DFT results

harmonic transition-state theory on RPBE//rev-vdW-DF2 gives surface decomposition of CH3CHCH* to CH2CHCH* + H* on the Si termination of TaSi2(10-12) a log10 of the forward rate coefficient in s⁻¹ at 200 °C of -3.8, a log10 of the forward rate coefficient in s⁻¹ at 300 °C of -1.0, a log10 of the forward rate coefficient in s⁻¹ at 400 °C of 1.0 and a log₁₀(k_−1/s⁻¹), reverse step, per site with θ = 1 for each reacting adsorbate, T = 300 °C of 1.0.

a collision-limit estimate on CCSD(T)//PBE0-D3(BJ) predicts that the gas-phase reaction Be(OH)2 → Be(OH) + OH (remark: not checked against measurements) has an upper bound on log10(k∞/s⁻¹) at 200 °C of -46.3, an upper bound on log10(k∞/s⁻¹) at 300 °C of -35.2 and an upper bound on log10(k∞/s⁻¹) at 400 °C of -27.4.

LAK + Boltzmann transport with a constant mean free path gives Zr5SiSb3 (space group P63/mcm) (structure optimized with r2SCAN) (remark: not checked against measurements) an orbital MR (B ⊥ I, Bλ = 100 T nm, three-axis average) of 4.7 %, an orbital MR (B ⊥ I, Bλ = 1000 T nm, three-axis average) of 87 %, an orbital Δρ_∥/ρ_0 averaged over three axes at Bℓ = 100 T·nm of 2.5 % and an orbital Δρ_∥/ρ_0 averaged over three axes at Bℓ = 1000 T·nm of 36 %.

DFT (PBEsol) gives the band of the rock of CH3 bonded to C (mixed with the C-C stretch of CH2 bonded to C and Si; C-C stretch of CH3 bonded to C; the 2nd highest in wavenumber of 3 such; one mode per cell) at the reacting site after the step Si-H* + Si(nPr)Cl3 → Si-Si(nPr)Cl2* + HCl on Si(100)-(2×1), with one H on each dimer atom (1.2 nm² cell) (remark: not checked against measurements; the product may have lower forms; rough, from few k-points) a per-cell infrared absorption intensity summed over x and y in the surface plane of 0.4 km/mol.

DFT (r2SCAN) gives the polar Pca2₁ phase of Hf0.5Zr0.5O2 with 6.25 cat.% Y and compensating vacancies on 1.56% of O sites (on a (001) polar-phase template at +3% epitaxial strain, in its own energetically favored orientation, one Hf15Zr15Y2O63 quasirandom configuration) (remark: not checked against measurements) a shortest axis of the pseudocubic unit cell of 4.987 angstrom, an intermediate pseudocubic lattice parameter of 5.219 angstrom and a largest pseudocubic lattice parameter of 5.436 angstrom.

r2SCAN+rVV10 predicts that an inhibitor layer of acetylacetone (enol) (bound by Hacac + OH* → C5H7O2* + H2O) on amorphous Al2O3 surface bearing 7.2 OH groups per nm² (lateral cell area: 1.11 nm²) (remark: this method missed its lab check on layers' densities and losses; one patch of a glass that a learned potential made; the slab has a lower form) has a reaction energy per additional molecule on increasing the coverage from 0 to 0.9 nm⁻² of -0.67 eV, a reaction energy per additional molecule on increasing the coverage from 0.9 to 1.8 nm⁻² of -0.56 eV, a reaction energy per additional molecule on increasing the coverage from 1.8 to 2.7 nm⁻² of -0.07 eV, a reaction energy per additional molecule on increasing the coverage from 2.7 to 3.6 nm⁻² of 0.06 eV and a reaction energy per additional molecule on increasing the coverage from 3.6 to 4.5 nm⁻² of 1.08 eV.

HSE06 + transition-state theory with r2SCAN prefactors gives interstitial hydrogen in amorphous gallium zinc oxide (Ga:Zn = 1:1) (N = 162 atoms, sample 5) (remark: a learned potential made the glass; the activation energy is too high, to judge by measurements) an E_a from an Arrhenius fit of the defect diffusivity over 100–400 °C, charge state +1 of 0.98 eV and a log D_0 (base 10, D_0 in cm²/s) from the Arrhenius relation D = D_0 exp(-E_a/kT), q = +1, 100 to 400 °C of -2.2.

r2SCAN-D4//ωB97X-D3(BJ) predicts that gaseous SiH2Br2 (name: dibromosilane) has an ionization energy (adiabatic) of 10.16 eV.